First-principles data

Q: What does DD-RSH-CAM give for a substitutional Cr impurity at the B site in zinc blende BP (remark: unreliable, as a larger cell changes the relaxation energy greatly; this method missed its lab check on levels)?
A: The average vibrational quantum for electron capture by a centre of charge +1 is 36 meV.

Task: estimate the DD-RSH-CAM result for Ag on Si's site in diamond cubic Si [Fd-3m] (remark: unreliable, as a larger cell changes the relaxation energy greatly).
Answer: average vibrational quantum for electron capture by a centre of charge +1 38 meV

Task: estimate the HSE result for a substitutional Re impurity at the Si site in zinc blende GeSi [F-43m, no. 216] (remark: unreliable, as a larger cell changes the relaxation energy greatly).
Answer: average vibrational quantum for electron capture by a centre of charge 0 32 meV

Q: What does HSE give for a substitutional Ru impurity at the Ga site in zinc blende GaAs (remark: unreliable, as a larger cell changes the relaxation energy greatly)?
A: The average vibrational quantum for electron capture by a centre of charge +1 is 21 meV.

Q: What does DD-RSH-CAM give for C on a lattice site in trigonal Te [P3₁21, no. 152] (remark: an unsure finite-size correction; a charge may not be stable; unreliable, as a larger cell changes the relaxation energy greatly; this method missed its lab check on levels)?
A: The avg. phonon energy (h⁺ capture at q = -2) is 17 meV.

Q: What does HSE give for the C interstitial in cubic AlSb (remark: a lower state may be missing; a charge may not be stable; unreliable, as a larger cell changes the relaxation energy greatly; this method missed its lab check on levels)?
A: The avg. phonon energy (h⁺ capture at q = -1) is 26 meV.

Task: estimate the HSE result for Rh on Ge's site in diamond-cubic Ge [Fd-3m] (remark: an unsure finite-size correction; unreliable, as a larger cell changes the relaxation energy greatly; this method missed its lab check on levels).
Answer: average vibrational quantum for electron capture by a centre of charge 0 18 meV

Task: estimate the r2SCAN with HSE06 band edges result for a substitutional Y impurity at the Si site in GeSi₃ [P-4m2, no. 115] (chemically ordered alloy, 2g lattice site, coordination shell of 2 Si and 2 Ge with mean radius 2.38 Å) (remark: a charge may not be stable; unreliable, as a larger cell changes the relaxation energy greatly; this method missed its lab check on levels).
Answer: average vibrational quantum for electron capture by a centre of charge 0 15 meV

Task: estimate the r2SCAN+rVV10 with HSE06 band edges result for a substitutional Ta impurity at the Ge site in alpha-GeSe (remark: unreliable, as a larger cell changes the relaxation energy greatly).
Answer: average vibrational quantum for electron capture by a centre of charge +1 9 meV

Q: What does DD-RSH-CAM give for a substitutional Sr impurity at the In site in ZB InAs (remark: unreliable, as a larger cell changes the relaxation energy greatly; this method missed its lab check on levels)?
A: The avg. phonon energy (h⁺ capture at q = -1) is 11 meV.

Task: estimate the r2SCAN+rVV10 with HSE06 band edges result for Rh on In's site in zinc-blende InP [F-43m] (remark: unreliable, as a larger cell changes the relaxation energy greatly).
Answer: average vibrational quantum for electron capture by a centre of charge +1 23 meV